First-principles data

With DFT-PBE, we obtain for Fe3Ge (space group Pm-3m) a net magnetic moment of 1.58 μB/atom. In the lab, it shows a saturation moment per atom of 1.65 μB (cubic).

With DFT (LDA), we obtain for H2FeSO5 (space group C2/c, monoclinic) a calculated widest gap near the Fermi level of 0.986 eV and a calculated gap between filled and empty levels of 0.000 eV.

Calculations on fluorite-type CoSi2(111) (t_film = 15.3 Å) with DFT (r2SCAN) yield a density of states within about 0.2 eV of the Fermi level of 0.447 states/eV per atom.

With PBE+D3(BJ), we obtain for a 2D sheet of WSSe (space group R3m, rhombohedral) (3-layer-thick film) a mean distance to the nearest neighbour of 2.453 Å, a height between the outermost atoms of 15.79 Å and a mean spacing of the layers of 6.263 Å.

With DFT-PBE, we obtain for the neutral point defect B_{i} in NaIn2 (space group P6/mmm, hexagonal) (periodic cell with 36 atoms) a density of states within about 0.4 eV of the Fermi level of 0.405 states/eV per atom.

With GFN1-xTB (tight binding), we obtain for B6N3As2P (space group P31m, trigonal) a volume of 9.5 Å³/atom.

Calculations on a 2D sheet of Pb3SnI8 with r2SCAN+D3(BJ) yield a calculated band gap of 2.49 eV.

With DFT-PBE, we obtain for Al6P2As3Sb (space group Cm) a bulk modulus of 68 GPa.

With DFT (r2SCAN), we obtain for the point defect Ti_{Zr} (site 2 of 3) in HfZr5N6 (space group P-1, triclinic) (1 out of 10) a substitution energy of 0.38 eV.

With DFT-PBEsol, we obtain for the neutral point defect Va_{In} in ordered Sc0.75In0.25N (space group I4/mmm, tetragonal) (periodic cell with 32 atoms) (remark: doubtful) a net spin moment of the cell of 0.249 μB and a largest spin moment on one atom of 0.034 μB.

With MACE-MPA-0 (machine-learned potential), we obtain for SrZrAg2Ga2 (space group Imm2, orthorhombic) a lowest optical phonon at the zone centre (negative if imaginary) of 60.24 cm⁻¹.

With DFT-PBE, we obtain for the (100) surface of CaBeTiPb2 (space group P4/nmm) (6.7 Å film) a calculated band gap of 0.00 eV.

With DFT-PBE, we obtain for Zr2CN (space group P-3m1, trigonal) a lattice constant a of 3.294 Å and a lattice constant c of 16.09 Å.

With DFT-PBEsol, we obtain for the (001) surface of beta-tin Si (space group I41/amd) (22.4 Å film) a mean distance to the nearest neighbour of 2.438 Å, a distance between the film's outermost nuclei of 21.00 Å and a shortest distance between two atoms of 2.392 Å.

Calculations on InGa2Al3As6 (space group Cm, monoclinic) with WC (remark: doubtful: it includes the strain energy of another functional's geometry) yield a formation energy of -0.38 eV/atom.

Calculations on Hf3ZrCN (space group Amm2, orthorhombic) with DFT-PBEsol yield a formation energy of -1.05 eV/atom.

Calculations on ordered Mg0.75Zn0.25Sn0.5Si0.5O3 (space group R3, rhombohedral) with DFT-PBEsol yield a density of 5.139 g/cm³, a mean distance to the nearest neighbour of 1.882 Å, a lattice constant a of 5.056 Å, a lattice constant c of 27.32 Å, a mean distance from Zn to its 3 nearest neighbours of 1.988 Å and a mean distance from Mg to its 3 nearest neighbours of 2.044 Å.

Calculations on the (100) surface of InGaAlAs3 (space group Imm2) (8.2 Å film) with SCAN yield an electron affinity of 4.02 eV.

Calculations on a sheet of 1T-HfS2 (space group P-3m1) (1 layer) with PBE+D3(BJ) yield an ionization energy of 6.33 eV.

With DFT-PBEsol, we obtain for ordered Sc0.4In0.2Al0.4N (space group R-3m, rhombohedral) a mean electronic relative permittivity of 7.957 and a long-wavelength refractive index (mean over directions) of 2.821.

Calculations on a (100)-oriented slab of ThCu2Ge2 (around 8 Å in thickness, indices relative to the ordered structure's axes) with DFT-PBEsol yield a lattice constant a of 4.144 Å, a lattice constant b of 9.972 Å, a mean distance to the nearest neighbour of 2.529 Å and a height between the outermost atoms of 6.526 Å.

With DFT-PBEsol, we obtain for the neutral point defect Va_{Ga} in Ga2AlN3 (space group I-4m2, tetragonal) (30-atom cell, μi = μi(pure element)) a formation energy of 7.57 eV.

Calculations on Ni3In2Bi2(001) (space group C2/m, monoclinic) (t_film = 5.1 Å) with DFT (r2SCAN) yield a density of states within about 0.2 eV of the Fermi level of 0.711 states/eV per atom.

Calculations on the neutral point defect Va_{Ti} in Ti2CoNiSi8 (space group Cmmm, orthorhombic) (24-atom cell, μi = μi(pure element)) with DFT-PBEsol (remark: doubtful: it includes the strain energy of another functional's geometry) yield a formation energy of 4.20 eV.